Simulation summary

A random O atom in amorphous Ga-Zn oxide (Ga:Zn = 5:1) (defect-free) was studied in LAK with a full core hole on r²SCAN geometries (remark: such values missed their lab check; a learned potential made the glass), where its onset of the O K-edge absorption (where the cross-section reaches 0.25 Mb, with 1 eV broadening, calibrated to ZnO's measured peak, mean over the 6 sites where it's bonded to 3 Ga and 1 Zn) equals 532.98 eV, its centroid of the O K-edge absorption (over 528 to 548 eV, with 1 eV broadening, calibrated to ZnO's measured peak, mean over 64 sites) equals 538.81 eV, its centroid of the O K-edge absorption (over 528 to 548 eV, with 1 eV broadening, calibrated to ZnO's measured peak, lowest of 64 sites) equals 538.07 eV, its centroid of the O K-edge absorption (over 528 to 548 eV, with 1 eV broadening, calibrated to ZnO's measured peak, highest of 64 sites) equals 539.68 eV, its scatter (1σ) of the centroid of the O K-edge absorption (over 64 sites) equals 0.27 eV and its centroid of the O K-edge absorption (over 528 to 548 eV, with 1 eV broadening, calibrated to ZnO's measured peak, mean over the 27 sites where it's bonded to 2 Ga and 1 Zn) equals 538.73 eV. An O atom (neighbours Ga at 1.83 Å (which has 4 O), Ga at 1.90 Å (4 O), Zn at 2.00 Å (4 O); 2.4 Å from the defect) at an O vacancy (charge +2; the missing O was bonded to 2 Ga and 1 Zn; nearest metals Ga at 2.3 Å, Zn at 2.4 Å, Ga at 2.6 Å, Ga at 3.5 Å and Ga at 3.6 Å) in a-InGaZnO (In:Ga:Zn = 1:4:1) (broadened by 1 eV, energy scale aligned to the experimental peak of ZnO) was studied in LAK with a full core hole on r²SCAN geometries (remark: such values missed their lab check; a learned potential made the glass), where its onset of the O K-edge absorption (where the cross-section reaches 0.25 Mb) equals 532.32 eV, its centroid of the O K-edge absorption (over 528 to 548 eV) equals 538.65 eV, its peak energy of the O K-edge absorption (1st of 4 peaks) equals 534.0 eV, its peak energy of the O K-edge absorption (2nd of 4 peaks) equals 538.4 eV, its peak energy of the O K-edge absorption (3rd of 4 peaks) equals 542.1 eV and its peak energy of the O K-edge absorption (4th of 4 peaks) equals 546.5 eV. An O atom (neighbours Zn at 1.96 Å (which has 4 O), Ga at 2.03 Å (5 O), In at 2.11 Å (6 O), In at 2.33 Å (6 O)) in a-InGaZnO (In:Ga:Zn = 2:3:1) (defect-free quenched configuration #6, spectral broadening 1 eV, measured ZnO peak used as the energy calibration standard) was studied in r²SCAN with half a core hole (remark: such values missed their lab check; a learned potential made the glass), where its onset of the O K-edge absorption (where the cross-section reaches 0.25 Mb) equals 531.83 eV, its centroid of the O K-edge absorption (over 528 to 548 eV) equals 538.73 eV, its peak energy of the O K-edge absorption (1st of 4 peaks) equals 534.2 eV, its peak energy of the O K-edge absorption (2nd of 4 peaks) equals 536.6 eV, its peak energy of the O K-edge absorption (3rd of 4 peaks) equals 540.1 eV and its peak energy of the O K-edge absorption (4th of 4 peaks) equals 546.4 eV. Within r²SCAN with a full core hole, an O atom (neighbours Zn at 1.90 Å (which has 5 O), Zn at 1.90 Å (4 O), Zn at 1.94 Å (4 O)) in a-InGaZnO (In:Ga:Zn = 1:1:4) (defect-free quenched configuration #5, spectral broadening 1 eV, measured ZnO peak used as the energy calibration standard) (remark: such values missed their lab check; a learned potential made the glass) is found to have an onset of the O K-edge absorption (where the cross-section reaches 0.25 Mb) of 531.75 eV, a centroid of the O K-edge absorption (over 528 to 548 eV) of 538.71 eV, a peak energy of the O K-edge absorption (1st of 3 peaks) of 533.7 eV, a peak energy of the O K-edge absorption (2nd of 3 peaks) of 541.3 eV and a peak energy of the O K-edge absorption (3rd of 3 peaks) of 543.1 eV. An O atom (neighbours Zn at 1.90 Å (which has 4 O), Ga at 1.97 Å (5 O), Zn at 2.02 Å (4 O), Zn at 2.24 Å (4 O)) in amorphous Ga-Zn mixed oxide with a molar Ga-to-Zn ratio of 1:2 (defect-free quenched configuration #2, spectral broadening 1 eV, measured ZnO peak used as the energy calibration standard) was studied in r²SCAN with half a core hole (remark: such values missed their lab check; a learned potential made the glass), where its onset of the O K-edge absorption (where the cross-section reaches 0.25 Mb) equals 532.05 eV, its centroid of the O K-edge absorption (over 528 to 548 eV) equals 538.62 eV, its peak energy of the O K-edge absorption (1st of 2 peaks) equals 534.5 eV and its peak energy of the O K-edge absorption (2nd of 2 peaks) equals 541.7 eV. An O atom (neighbours Zn at 1.98 Å (which has 4 O), In at 2.19 Å (5 O), In at 2.30 Å (4 O), In at 2.34 Å (6 O); 3.65 Å from the defect) at an O vacancy (charge 0; the missing O was bonded to 2 In and 2 Zn; nearest metals Zn at 1.5 Å, In at 1.9 Å, In at 2.0 Å, Zn at 2.9 Å and Zn at 3.5 Å) in a-InGaZnO (In:Ga:Zn = 5:1:3) (broadened by 1 eV, energy scale aligned to the experimental peak of ZnO) was studied in r²SCAN with half a core hole (remark: such values missed their lab check; a learned potential made the glass; the structure isn't a minimum in HSE06), where its onset of the O K-edge absorption (where the cross-section reaches 0.25 Mb) equals 530.85 eV, its centroid of the O K-edge absorption (over 528 to 548 eV) equals 538.00 eV, its peak energy of the O K-edge absorption (1st of 3 peaks) equals 532.6 eV, its peak energy of the O K-edge absorption (2nd of 3 peaks) equals 536.6 eV and its peak energy of the O K-edge absorption (3rd of 3 peaks) equals 543.2 eV. Within r²SCAN with a full core hole, an O atom (neighbours Ga at 1.89 Å (which has 4 O), In at 2.17 Å (6 O), In at 2.20 Å (6 O), In at 2.29 Å (5 O)) in a-InGaZnO (In:Ga:Zn = 3:1:1) (defect-free quenched configuration #6, spectral broadening 1 eV, measured ZnO peak used as the energy calibration standard) (remark: such values missed their lab check; a learned potential made the glass) is found to have an onset of the O K-edge absorption (where the cross-section reaches 0.25 Mb) of 531.81 eV, a centroid of the O K-edge absorption (over 528 to 548 eV) of 538.69 eV, a peak energy of the O K-edge absorption (1st of 3 peaks) of 533.6 eV, a peak energy of the O K-edge absorption (2nd of 3 peaks) of 538.1 eV and a peak energy of the O K-edge absorption (3rd of 3 peaks) of 544.3 eV. An O atom (of a hydroxyl; neighbours In at 2.17 Å (which has 6 O), In at 2.21 Å (5 O), In at 2.38 Å (6 O); H at 0.971 Å; 0.97 Å from the defect) at interstitial H (charge +1; as a hydroxyl; nearest metals In at 2.7 Å, In at 2.7 Å, In at 2.7 Å, In at 3.2 Å and In at 3.8 Å) in amorphous In2O3 (broadened by 1 eV, energy scale aligned to the experimental peak of ZnO) was studied in r²SCAN with half a core hole (remark: such values missed their lab check; a learned potential made the glass; the structure isn't a minimum in HSE06), where its onset of the O K-edge absorption (where the cross-section reaches 0.25 Mb) equals 533.73 eV, its centroid of the O K-edge absorption (over 528 to 548 eV) equals 540.02 eV, its peak energy of the O K-edge absorption (1st of 3 peaks) equals 536.3 eV, its peak energy of the O K-edge absorption (2nd of 3 peaks) equals 539.5 eV and its peak energy of the O K-edge absorption (3rd of 3 peaks) equals 544.5 eV. Within r²SCAN with a full core hole, an O atom (neighbours Ga at 1.90 Å (which has 5 O), Zn at 1.99 Å (5 O), In at 2.10 Å (6 O); 2.47 Å from the defect) at an O vacancy (charge 0; the missing O was bonded to 1 In and 2 Ga; nearest metals Ga at 1.5 Å, Ga at 1.7 Å, In at 2.7 Å, Ga at 3.3 Å and Zn at 3.6 Å) in a-InGaZnO (In:Ga:Zn = 3:2:1) (broadened by 1 eV, energy scale aligned to the experimental peak of ZnO) (remark: such values missed their lab check; a learned potential made the glass) is found to have an onset of the O K-edge absorption (where the cross-section reaches 0.25 Mb) of 531.56 eV, a centroid of the O K-edge absorption (over 528 to 548 eV) of 538.39 eV, a peak energy of the O K-edge absorption (1st of 2 peaks) of 534.3 eV and a peak energy of the O K-edge absorption (2nd of 2 peaks) of 539.2 eV. An O atom (neighbours Ga at 1.82 Å (which has 4 O), Ga at 1.84 Å (4 O), Zn at 2.05 Å (4 O)) in amorphous Ga-Zn oxide (Ga:Zn = 2:1) (defect-free, quenched sample 4, 1 eV broadening, energy scale calibrated to ZnO's measured peak) was studied in r²SCAN with a full core hole (remark: such values missed their lab check; a learned potential made the glass), where its onset of the O K-edge absorption (where the cross-section reaches 0.25 Mb) equals 532.65 eV, its centroid of the O K-edge absorption (over 528 to 548 eV) equals 538.67 eV, its peak energy of the O K-edge absorption (1st of 3 peaks) equals 534.9 eV, its peak energy of the O K-edge absorption (2nd of 3 peaks) equals 537.9 eV and its peak energy of the O K-edge absorption (3rd of 3 peaks) equals 544.6 eV. Within LAK with a full core hole on r²SCAN geometries, an O atom (neighbours Ga at 1.81 Å (which has 4 O), Ga at 1.82 Å (5 O), Ga at 2.09 Å (6 O)) in amorphous Ga2O3 (defect-free quenched configuration #8, spectral broadening 1 eV, measured ZnO peak used as the energy calibration standard) (remark: such values missed their lab check; a learned potential made the glass) is found to have an onset of the O K-edge absorption (where the cross-section reaches 0.25 Mb) of 532.43 eV, a centroid of the O K-edge absorption (over 528 to 548 eV) of 539.06 eV, a peak energy of the O K-edge absorption (1st of 3 peaks) of 534.8 eV, a peak energy of the O K-edge absorption (2nd of 3 peaks) of 538.5 eV and a peak energy of the O K-edge absorption (3rd of 3 peaks) of 543.5 eV. An O atom (neighbours In at 2.12 Å (which has 5 O), In at 2.13 Å (5 O), In at 2.42 Å (5 O), In at 2.49 Å (6 O); 2.44 Å from the defect) at an O vacancy (charge +2; the missing O was bonded to 4 In; nearest metals In at 2.4 Å, In at 2.4 Å, In at 2.7 Å, In at 2.9 Å and Zn at 3.6 Å) in amorphous In-Zn mixed oxide with a molar In-to-Zn ratio of 2:1 (broadened by 1 eV, energy scale aligned to the experimental peak of ZnO) was studied in r²SCAN with a full core hole (remark: such values missed their lab check; a learned potential made the glass), where its onset of the O K-edge absorption (where the cross-section reaches 0.25 Mb) equals 530.85 eV, its centroid of the O K-edge absorption (over 528 to 548 eV) equals 537.92 eV, its peak energy of the O K-edge absorption (1st of 3 peaks) equals 532.3 eV, its peak energy of the O K-edge absorption (2nd of 3 peaks) equals 537.5 eV and its peak energy of the O K-edge absorption (3rd of 3 peaks) equals 544.6 eV.